DFT results

iron cobalt oxide FeCoO2 (space group P3m1, No. 156), -0.75% uniaxial strain along [0001] by GGA-PBEsol -> net magnetization 1.74 μ_B/atom
Al8As4NSb3 (space group P3m1, No. 156) by PET-OMAD-S (machine-learned potential) -> mean atomic volume 23.3 Å3/atom
GeHfO4 (space group R-3m, No. 166), on the lattice of HfZrO4 by GGA-PBE -> average nearest-neighbor distance 2.181 Å, average Ge-site bond length (8 nearest neighbors) 2.182 Å
Mg2TiSnO6 (space group R3), -3.6% biaxial strain in the (10-10) plane, other dimensions held by LDA+U -> directional harmonic mean hole mass ⟨1/m_h*⟩⁻¹ 1.758 mₑ
TiCd2 intermetallic (space group P6_3/mmc, No. 194), on the lattice of TiZn2 by LAK -> electronic density of states near the Fermi level (within about 0.4 eV) 0.441 states/eV per atom, DOS spin polarization near E_F -15.28 %, max. atomic spin moment m_s 0.968 μ_B
HfTa3 intermetallic (space group P-6m2, No. 187) by GGA-PBEsol -> density 15.96 g cm⁻³, average nearest-neighbor distance 2.912 Å, unit-cell parameter a 2.912 Å, unit-cell parameter c 10.22 Å, average Ta-site bond length (12 nearest neighbors) 2.980 Å
Be12V intermetallic (space group I4/mmm, No. 139), -1% biaxial strain in the (001) plane by GGA-PBEsol -> electronic density of states near the Fermi level (within about 0.4 eV) 0.231 states/eV per atom, DOS spin polarization near E_F -1.82 %, max. atomic spin moment m_s 0.209 μ_B, ΔE vs. the undeformed cell 1.902 meV atom⁻¹, avg. in-plane stress (+ = tension) -3.476 GPa
MgSiO3 (space group R32) by GGA-PBE (remark: doubtful: it includes the strain energy of another functional's geometry) -> ΔE_f -2.58 eV/atom; vs observed: MgSiO3 (enstatite, Pbca): formation enthalpy -1545 kJ/mol, or -3.2019 eV/atom (298 K)
zinc arsenide Zn3As2 (space group Pn-3m, No. 224) by HSE03 -> calculated E_gap 0.00 eV; vs observed: Zn3As2 (tetragonal): band gap 0.93 eV (300 K)
L12 Pt3Sc by GGA-PBEsol (remark: without LO-TO splitting) -> highest phonon wavenumber at q = 0 (without LO–TO splitting) 236 cm⁻¹
niobium telluride NbTe4 (space group P4/mcc, No. 124) by PET-OMat-S (machine-learned potential) -> elastic stiffness constant C44 10.57 GPa
Fe3Co5 intermetallic (space group Pmm2, No. 25) by GGA-PBEsol (remark: doubtful) -> net magnetization 0.83 μ_B/atom
tin lead silicide Sn2Pb7Si (space group R3m, No. 160) by SCAN -> electronic density of states near the Fermi level (within about 0.2 eV) 0.256 states/eV per atom
Pd3PtS4Se4 (space group P-1, No. 2), +3% biaxial strain in the (001) plane, other dimensions held by HSE (remark: doubtful: the step to a band edge, which was taken from another method's bands, may not hold here) -> calculated E_gap 0.27 eV
ordered In1.5Al1.5N2P (space group P3m1, No. 156), at 3 GPa by MACE-MPA-0 (machine-learned potential) -> mean atomic volume 15.6 Å3/atom
calcium tin titanium oxide CaSnTi2O6 (space group P4/mmm, No. 123) by MACE-MPA-0 (machine-learned potential) -> elastic stiffness constant C44 84.56 GPa
ordered Ga0.4Al0.6P0.4As0.6 (space group Cm, No. 8) by r²SCAN (remark: doubtful: it includes the strain energy of another functional's geometry) -> ΔE_f -0.59 eV/atom
MgLa6Al intermetallic (space group P4/mmm, No. 123) by PET-OMAD-S (machine-learned potential) -> ΔE_f -0.19 eV/atom
ordered Zr0.5Ti0.5Si (space group Pmn2_1, No. 31), -3% uniaxial strain along [100] by DFT-LDA -> electronic density of states near the Fermi level (within about 0.2 eV) 0.326 states/eV per atom
spinel CoNi2S4 (space group Fd-3m, No. 227), -2.4% biaxial strain in the (001) plane by GGA-PBE -> electronic density of states near the Fermi level (within about 0.4 eV) 0.501 states/eV per atom
tungsten nitride WN (space group P6_3/mmc, No. 194) by r²SCAN+rVV10 -> electronic density of states near the Fermi level (within about 0.2 eV) 0.375 states/eV per atom, avg. Fermi velocity v_F 8.443 10⁵ m/s
Ti2Si3C5 (space group P3m1) by GGA-PBEsol -> calculated E_g^dir 1.116 eV
ordered WS0.5Se1.5, sheet, +0.8% uniaxial strain in its plane, at right angles to a shortest lattice vector by r²SCAN -> in-plane strain perpendicular to the loading direction -0.161 %
ordered BiSbSe1.5Te1.5 (space group Cm, No. 8) by rev-vdW-DF2 -> ΔE_f -0.22 eV/atom